compound & space group & case & theory & remark & result \\
\hline
W(110) (bare) against a-Si3N4 terminated by NH2 at 4.3 per nm² and NH at 4.3 per nm² & - & initial uptake of tetrakis(ethylmethylamido)hafnium after the inhibitor (dimethylamino)trimethylsilane (100 Pa; a full layer wherever it stays), p_precursor = 10 Pa & transition-state theory on r2SCAN+rVV10 (no better than guessing on published processes) & this method missed its lab check on sticking probabilities; first steps on ideal surfaces, not a film's selectivity; one patch of a glass that a learned potential made; the slab has a lower form; this approach missed its lab check on selectivity; uptake on W(110) may be too high & log10 of the ratio of the uptake rate on W(110) to that on Si3N4 at 150 °C -16.4; log10 of the ratio of the uptake rate on W(110) to that on Si3N4 at 250 °C -14.0; log10 of the ratio of the uptake rate on W(110) to that on Si3N4 at 350 °C -12.1 \\
pair of neutral N and K atoms in vacuum & - & lowest-energy state found, with respect to the isolated atoms & scalar-relativistic r2SCAN & not checked against measurements & interaction energy ΔE_int at 1.4 Å 4.141 eV; interaction energy ΔE_int at 1.5 Å 2.976 eV; interaction energy ΔE_int at 1.6 Å 2.210 eV; interaction energy ΔE_int at 1.8 Å 0.485 eV; interaction energy ΔE_int at 2 Å -0.596 eV; interaction energy ΔE_int at 2.2 Å -1.000 eV \\
V adatom on Al/V-terminated D022 Al3V(112) & - & unreconstructed surface & RPBE & not checked against measurements; its lowest form is V on Al's site plus Al adatom; uses lower magnetic states in which it wasn't relaxed; this ideal face wouldn't be stable in equilibrium & effective formation energy E_f,eff at T = 300 °C, referenced to the stoichiometric bulk 1.58 eV \\
gas-phase reaction Al(CH3CH(CH2)CH3)2(MeCp) → AlH(CH3CH(CH2)CH3)(MeCp) + CH3C(CH2)CH3 & - & - & rev-vdW-DF2//PBE0-D3(BJ) & the same calculation in ωB97M-V missed its lab check & ΔH_rxn at 298 K 89.4 kJ mol⁻¹ \\
amorphous Al2O3 surface with an OH density of 7.2 nm⁻² & - & bis(ethylcyclopentadienyl)ruthenium adsorbed on a full inhibitor layer of butylphosphonic acid (bound by BuPO3H2 + OH* → PC4H10O3* + H2O; 5.4 per nm²), cell footprint 1.11 nm² & ωB97M-V//r2SCAN+rVV10 & not checked against measurements; one patch of a glass that a learned potential made; the reference layer relaxed to a lower form; the slab has a lower form & energy change on adsorption of the intact molecule (negative if bound) -0.85 eV \\
Al5W intermetallic & P6322 & (11-20) single crystal, in-plane transport perpendicular to [1-100], fully diffuse surface scattering (p = 0) & r2SCAN + a Boltzmann size-effect model & not checked against measurements; its bulk resistivity comes from a calculation that missed its lab check & 295 K resistivity of a 5 nm-thick film 45.3 μΩ-cm; 295 K resistivity of a 10 nm-thick film 30.5 μΩ-cm; 295 K resistivity of a 20 nm-thick film 22.0 μΩ-cm \\
Σ85 (11 7 0)[001] symmetric tilt grain boundary in bcc Mo & - & - & DFT-r2SCAN & this method missed its lab check & GB energy 2.021 J/m2; areal excess volume 0.21 Å \\
dissociative attachment process e + CF2I2 → F⁻ + CFI2 in the gas phase & - & - & PBE0-D3(BJ)//ωB97X-D3(BJ) & not checked against measurements & 0 K thermochemical threshold energy 1.36 eV \\
pair of neutral Os and Bi atoms in vacuum & - & most stable electronic state found within the spin-unrestricted approach & scalar-relativistic LDA & unlike r2SCAN's & net number of unpaired electrons at 0.45 Å 3 \\
OH/H-terminated AlN(10-10) (one OH on each surface Al, one H on each surface N) & - & band of the bend of OH bonded to Al (mixed with the Al-O stretch of OH bonded to Al; 6 modes per cell), cell covering 0.9 square nanometres & rev-vdW-DF2 & - & harmonic freq. (intensity-weighted avg.) 847 cm^-1 \\
LiNbO3-type lithium tantalate & - & As_i center, μi = μi(pure element) for every species & DFT-HSE06 & a lower state may be missing; the guest may have taken a host atom's site; not checked against measurements & defect formation energy of the +3 charge state for EF at the valence band edge -6.90 eV \\
Ta(NH2)Br* → Ta(NH)Br* + H* on the N-terminated ε-TaN(10-11) surface & - & - & r2SCAN+rVV10//rev-vdW-DF2 & the same calculation in rev-vdW-DF2 missed its lab check & activation energy from the adsorbed reactant 0.91 eV \\
pair of neutral B and Sn atoms in vacuum & - & head-on approach along the lowest potential curve found, at the stated c.m. energy & scalar-relativistic PBE0 & not checked against measurements & turning-point distance for a collision energy of 1000 eV 0.3989 Å; turning-point distance for a collision energy of 3000 eV 0.2527 Å \\
an isolated pair of neutral Se and Ir atoms & - & lowest electronic state found, positive if the Ir end is positive & scalar-relativistic r2SCAN & - & permanent dipole moment (PDM) at R = 1.4 Å -0.32 D; permanent dipole moment (PDM) at R = 1.5 Å -0.13 D; permanent dipole moment (PDM) at R = 1.6 Å 0.00 D; permanent dipole moment (PDM) at R = 1.8 Å 0.22 D; permanent dipole moment (PDM) at R = 2 Å 1.39 D \\
m-zirconium dioxide & - & Cu_Zr center, μi = μi(pure element) for every species & DFT-HSE06 & a hybrid suits this metal reservoir poorly; not checked against measurements & defect formation energy E^f for a mid-gap Fermi level 9.58 eV; ground-state defect charge for EF − EV = Eg/2 -2 e; defect formation energy of the +3 charge state for EF at the valence band edge 9.73 eV; defect formation energy of the +2 charge state for EF at the valence band edge 10.38 eV; defect formation energy of the +1 charge state for EF at the valence band edge 11.10 eV; defect formation energy of the -1 charge state for EF at the valence band edge 13.45 eV \\
a shorted capacitor of monoclinic (P21/c) HfO2 (001) between Ti-ended TiN(111) electrodes & - & 8 cation planes thick, clamped to the polar phase's lattice, twofold axis a along the polar phase's long axis, rock-salt TiN strained to fit the film, abrupt single-domain model & r2SCAN+rVV10 & not checked against measurements & ΔE vs. the same capacitor with a polar film 3 meV per formula unit; part of the energy relative to the polar capacitor that comes from the two interfaces and the field 0.42 J/m² \\